Simulation summary

Crystal & Symmetry & Theory & Formation energy from the elements [eV/atom] \\
\hline
Sr2As7I & P21/m, #11 & r²SCAN & -0.71 \\